| crystal | symmetry | functional | wavelength of the dip in reflectivity [nm] | minimum reflectance of the dip [%] |
|---|---|---|---|---|
| BaSr5Au6 | Cmmm | r2SCAN | 470 | 15 |
| tetragonal Sc4ZrIn3 | I4/mmm | r2SCAN | 410 | 42 |